Simulation summary

formula	symmetry	system	method	remark	energy measured from that of the R3 ordering with an unlike-pair fraction of 68% [meV per atom]
Pb2ZnPtO6	R3, No. 146	R3-ordered, unlike-pair fraction 40%	r²SCAN	doubtful: it includes the strain energy of another functional's geometry	-18.26